{"compound": "Hg1 Te6 Zn5", "space_group": "No. 156", "method": "PET-MAD-S 1.6+D3(BJ) (machine-learned potential)", "polycrystalline shear modulus in the Voigt-Reuss-Hill approximation [GPa]": 21.76, "VRH Young's modulus [GPa]": 56.67, "C11 [GPa]": 77.51, "C12 [GPa]": 34.81, "C13 [GPa]": 28.23, "C33 [GPa]": 92.94}
{"compound": "Al4 As6 B1 Ga1", "space_group": "No. 8", "method": "PET-MAD-S 1.6 (machine-learned potential)", "polycrystalline shear modulus in the Voigt-Reuss-Hill approximation [GPa]": 46.49, "VRH Young's modulus [GPa]": 115.5, "νH": 0.242, "HV (empirical estimate) [GPa]": 7.021, "longitudinal wave velocity of the polycrystalline aggregate [km/s]": 5.736, "polycrystalline transverse sound velocity [km/s]": 3.347}
{"compound": "Hg1 In2 Se2 Te2", "space_group": "No. 3", "method": "PET-OMAD-S (machine-learned potential)", "polycrystalline shear modulus in the Voigt-Reuss-Hill approximation [GPa]": 14.48, "VRH Young's modulus [GPa]": 37.35, "frequency of the highest optical mode at Γ in the computed cell [cm⁻¹]": 200.6, "ΔE_mix vs. P-42m HgIn2Se4 and P-42m HgIn2Te4 [meV per atom]": 3.496, "νH": 0.290, "longitudinal wave velocity of the polycrystalline aggregate [km/s]": 2.779}
{"compound": "Al3 As1 Ga2 P4", "space_group": "No. 44", "method": "SevenNet-0 (machine-learned potential)", "polycrystalline shear modulus in the Voigt-Reuss-Hill approximation [GPa]": 31.26, "VRH Young's modulus [GPa]": 82.61, "νH": 0.321, "HV (empirical estimate) [GPa]": 4.721, "longitudinal wave velocity of the polycrystalline aggregate [km/s]": 6.032, "polycrystalline transverse sound velocity [km/s]": 3.096}
{"compound": "Al5 Pt1 Ti2", "space_group": "No. 65", "method": "PET-MAD-S 1.6 (machine-learned potential)", "polycrystalline shear modulus in the Voigt-Reuss-Hill approximation [GPa]": 78.25, "VRH Young's modulus [GPa]": 193.8, "νH": 0.238, "longitudinal wave velocity of the polycrystalline aggregate [km/s]": 6.236, "polycrystalline transverse sound velocity [km/s]": 3.655, "θD from elastic constants [K]": 488.2}
{"compound": "C1 Mo3 N3 Ti1", "space_group": "No. 156", "method": "SevenNet-l3i5 (machine-learned potential)", "polycrystalline shear modulus in the Voigt-Reuss-Hill approximation [GPa]": 107.9, "VRH Young's modulus [GPa]": 289.1, "C11 [GPa]": 452.4, "C12 [GPa]": 241.5, "C13 [GPa]": 170.7, "C33 [GPa]": 660.6}
{"compound": "Ge2 Ni1 Pt1 Ti2", "space_group": "No. 115", "method": "r²SCAN", "polycrystalline shear modulus in the Voigt-Reuss-Hill approximation [GPa]": 77.95, "VRH Young's modulus [GPa]": 201.5, "frequency of the highest optical mode at Γ in the computed cell [cm⁻¹]": 308.7, "ΔE_mix vs. F-43m TiPtGe and F-43m TiNiGe [meV per atom]": 21.62, "νH": 0.293, "longitudinal wave velocity of the polycrystalline aggregate [km/s]": 5.611}
{"compound": "Cd1 Cl3 I1 Sr1", "space_group": "No. 160", "method": "PET-OMat-S (machine-learned potential)", "remark": "doubtful: it relaxed to a cell whose proportions differ from the given one's by over 8%", "polycrystalline shear modulus in the Voigt-Reuss-Hill approximation [GPa]": 5.34, "VRH Young's modulus [GPa]": 14.26, "C11 [GPa]": 28.46, "C12 [GPa]": 19.02, "C13 [GPa]": 6.99, "C33 [GPa]": 17.27}
{"compound": "N2 V1 W1", "space_group": "No. 189", "method": "PET-OMAD-S (machine-learned potential)", "polycrystalline shear modulus in the Voigt-Reuss-Hill approximation [GPa]": 194.6, "VRH Young's modulus [GPa]": 491.8, "frequency of the highest optical mode at Γ in the computed cell [cm⁻¹]": 665.2, "νH": 0.264, "longitudinal wave velocity of the polycrystalline aggregate [km/s]": 7.174, "polycrystalline transverse sound velocity [km/s]": 4.065}
{"compound": "Au1 Ba2 I1 O2", "space_group": "No. 166", "method": "GGA-PBEsol", "polycrystalline shear modulus in the Voigt-Reuss-Hill approximation [GPa]": 13.72, "VRH Young's modulus [GPa]": 37.19, "C11 [GPa]": 67.06, "C12 [GPa]": 38.01, "C13 [GPa]": 28.17}
{"compound": "Cu1 In1 S1 Te1", "space_group": "No. 24", "method": "GGA-PBEsol", "polycrystalline shear modulus in the Voigt-Reuss-Hill approximation [GPa]": 22.13, "VRH Young's modulus [GPa]": 59.22, "νH": 0.338, "longitudinal wave velocity of the polycrystalline aggregate [km/s]": 4.008, "polycrystalline transverse sound velocity [km/s]": 1.984, "θD from elastic constants [K]": 226.9}
{"compound": "Mg3Zn4Se7", "space_group": "R3m", "method": "PET-OMat-S (machine-learned potential)", "polycrystalline shear modulus in the Voigt-Reuss-Hill approximation [GPa]": 20.77, "VRH Young's modulus [GPa]": 54.73, "C11 [GPa]": 83.10, "C12 [GPa]": 35.56, "C13 [GPa]": 30.21, "C33 [GPa]": 92.67}
{"compound": "Li2 Se3 Si1", "space_group": "No. 9", "method": "GGA-PBEsol", "polycrystalline shear modulus in the Voigt-Reuss-Hill approximation [GPa]": 11.84, "VRH Young's modulus [GPa]": 31.45, "νH": 0.328, "longitudinal wave velocity of the polycrystalline aggregate [km/s]": 3.670, "polycrystalline transverse sound velocity [km/s]": 1.855}
{"compound": "SrSnSe2", "space_group": "P4/mmm", "method": "GGA-PBEsol", "polycrystalline shear modulus in the Voigt-Reuss-Hill approximation [GPa]": 26.03, "VRH Young's modulus [GPa]": 66.53, "frequency of the highest optical mode at Γ in the computed cell [cm⁻¹]": 169.4, "νH": 0.278, "longitudinal wave velocity of the polycrystalline aggregate [km/s]": 3.970, "polycrystalline transverse sound velocity [km/s]": 2.201}
{"compound": "S1 Sn7 Te6", "space_group": "No. 166", "method": "PET-OMAD-S (machine-learned potential)", "polycrystalline shear modulus in the Voigt-Reuss-Hill approximation [GPa]": 22.22, "VRH Young's modulus [GPa]": 57.25, "C11 [GPa]": 73.29, "C12 [GPa]": 22.29, "C13 [GPa]": 38.86, "C33 [GPa]": 59.64}
{"compound": "Cl6 Na2 Pb1 Sr1", "space_group": "No. 146", "method": "GGA-PBEsol", "polycrystalline shear modulus in the Voigt-Reuss-Hill approximation [GPa]": 7.93, "VRH Young's modulus [GPa]": 21.25, "C11 [GPa]": 33.82, "C12 [GPa]": 19.57, "C13 [GPa]": 17.08}
{"compound": "Ba1 Ca2 O4 Sr1", "space_group": "No. 123", "method": "rigid-ion Morse (force field)", "polycrystalline shear modulus in the Voigt-Reuss-Hill approximation [GPa]": 43.58, "VRH Young's modulus [GPa]": 110.6, "frequency of the highest optical mode at Γ in the computed cell [cm⁻¹]": 520.5, "νH": 0.269, "longitudinal wave velocity of the polycrystalline aggregate [km/s]": 5.438, "polycrystalline transverse sound velocity [km/s]": 3.055}
{"compound": "Pt1 Si1 V6", "space_group": "No. 200", "method": "PET-OMAD-S (machine-learned potential)", "polycrystalline shear modulus in the Voigt-Reuss-Hill approximation [GPa]": 95.97, "VRH Young's modulus [GPa]": 248.9, "C11 [GPa]": 359.0, "C12 [GPa]": 126.4, "C44 [GPa]": 84.39, "νH": 0.297}
{"compound": "Ag1 Ga4 In1 S1 Se4 Te3", "space_group": "No. 8", "method": "GGA-PBEsol", "polycrystalline shear modulus in the Voigt-Reuss-Hill approximation [GPa]": 16.66, "VRH Young's modulus [GPa]": 43.28, "frequency of the highest optical mode at Γ in the computed cell [cm⁻¹]": 295.8, "ΔE_mix vs. P-42m AgInGa4S4Se4 and P-42m AgInGa4Te4Se4 [meV per atom]": 3.095, "νH": 0.299, "longitudinal wave velocity of the polycrystalline aggregate [km/s]": 3.256}
{"compound": "Ag1 Ni6 Sb1", "space_group": "No. 187", "method": "SevenNet-l3i5 (machine-learned potential)", "polycrystalline shear modulus in the Voigt-Reuss-Hill approximation [GPa]": 53.82, "VRH Young's modulus [GPa]": 146.7, "C11 [GPa]": 245.7, "C12 [GPa]": 146.6, "C13 [GPa]": 134.7, "C33 [GPa]": 282.2}
{"compound": "Hg3 Mg2 Se3 Sn1 Te3", "space_group": "No. 8", "method": "PET-MAD-S 1.6 (machine-learned potential)", "polycrystalline shear modulus in the Voigt-Reuss-Hill approximation [GPa]": 9.40, "VRH Young's modulus [GPa]": 25.74, "νH": 0.369, "longitudinal wave velocity of the polycrystalline aggregate [km/s]": 2.752, "polycrystalline transverse sound velocity [km/s]": 1.255, "θD from elastic constants [K]": 132.4}
{"compound": "Ga5 N1 P4", "space_group": "No. 44", "method": "PET-MAD-S 1.6 (machine-learned potential)", "polycrystalline shear modulus in the Voigt-Reuss-Hill approximation [GPa]": 58.30, "VRH Young's modulus [GPa]": 144.3, "νH": 0.238, "HV (empirical estimate) [GPa]": 8.803, "longitudinal wave velocity of the polycrystalline aggregate [km/s]": 6.172, "polycrystalline transverse sound velocity [km/s]": 3.621}
{"compound": "V3Nb3Pt2", "space_group": "Pmm2", "method": "MACE-MPA-0 (machine-learned potential)", "polycrystalline shear modulus in the Voigt-Reuss-Hill approximation [GPa]": 76.47, "VRH Young's modulus [GPa]": 204.9, "νH": 0.340, "longitudinal wave velocity of the polycrystalline aggregate [km/s]": 5.415, "polycrystalline transverse sound velocity [km/s]": 2.667, "θD from elastic constants [K]": 354.8}
{"compound": "Cs1 N2 P1", "space_group": "No. 227", "method": "PET-OMat-S (machine-learned potential)", "polycrystalline shear modulus in the Voigt-Reuss-Hill approximation [GPa]": 115.5, "VRH Young's modulus [GPa]": 281.6, "C11 [GPa]": 263.1, "C12 [GPa]": 118.6, "C44 [GPa]": 158.3, "νH": 0.219}
{"compound": "Sb2S5 (antimony(V) sulfide)", "space_group": "No. 15", "method": "DFT-LDA", "polycrystalline shear modulus in the Voigt-Reuss-Hill approximation [GPa]": 10.27, "VRH Young's modulus [GPa]": 28.17, "νH": 0.372, "longitudinal wave velocity of the polycrystalline aggregate [km/s]": 3.443, "polycrystalline transverse sound velocity [km/s]": 1.555, "θD from elastic constants [K]": 184.8}
{"compound": "Ga2 Ge1 Mg1", "space_group": "No. 123", "method": "PET-OMAD-S (machine-learned potential)", "polycrystalline shear modulus in the Voigt-Reuss-Hill approximation [GPa]": 11.76, "VRH Young's modulus [GPa]": 33.10, "C11 [GPa]": 78.55, "C12 [GPa]": 46.62, "C13 [GPa]": 51.99, "C33 [GPa]": 74.47}
{"compound": "YZn3InO6", "space_group": "R3m", "method": "SevenNet-l3i5+D3(BJ) (machine-learned potential)", "polycrystalline shear modulus in the Voigt-Reuss-Hill approximation [GPa]": 39.91, "VRH Young's modulus [GPa]": 107.9, "C11 [GPa]": 194.5, "C12 [GPa]": 124.5, "C13 [GPa]": 72.37, "C33 [GPa]": 175.4}
{"compound": "Co6 Lu1 Ti4 Zr1", "space_group": "No. 139", "method": "PET-OMat-S (machine-learned potential)", "polycrystalline shear modulus in the Voigt-Reuss-Hill approximation [GPa]": 45.57, "VRH Young's modulus [GPa]": 123.6, "C11 [GPa]": 214.4, "C12 [GPa]": 113.0, "C13 [GPa]": 99.26, "C33 [GPa]": 242.6}
{"compound": "Al3 Ga3 Y2", "space_group": "No. 47", "method": "MACE-MPA-0 (machine-learned potential)", "polycrystalline shear modulus in the Voigt-Reuss-Hill approximation [GPa]": 49.38, "VRH Young's modulus [GPa]": 118.5, "νH": 0.200, "longitudinal wave velocity of the polycrystalline aggregate [km/s]": 5.128, "polycrystalline transverse sound velocity [km/s]": 3.141, "θD from elastic constants [K]": 384.2}
{"compound": "In1 Mo2 O8 Sc1", "space_group": "No. 164", "method": "PET-MAD-S 1.6 (machine-learned potential)", "polycrystalline shear modulus in the Voigt-Reuss-Hill approximation [GPa]": 18.98, "VRH Young's modulus [GPa]": 48.32, "C11 [GPa]": 86.65, "C12 [GPa]": 40.25, "C13 [GPa]": 17.82, "C33 [GPa]": 35.84}
{"compound": "M'-lutetium tantalate", "method": "PET-OMAD-S (machine-learned potential)", "remark": "doubtful: this method may have relaxed the cell to another structure than the given one", "polycrystalline shear modulus in the Voigt-Reuss-Hill approximation [GPa]": 54.40, "VRH Young's modulus [GPa]": 142.2, "frequency of the highest optical mode at Γ in the computed cell [cm⁻¹]": 760.0}
{"compound": "Cd2 K1 Mg2 Sb3", "space_group": "No. 166", "method": "PET-OMat-S (machine-learned potential)", "polycrystalline shear modulus in the Voigt-Reuss-Hill approximation [GPa]": 13.72, "VRH Young's modulus [GPa]": 34.98, "C11 [GPa]": 55.95, "C12 [GPa]": 22.97, "C13 [GPa]": 12.69, "C33 [GPa]": 34.83}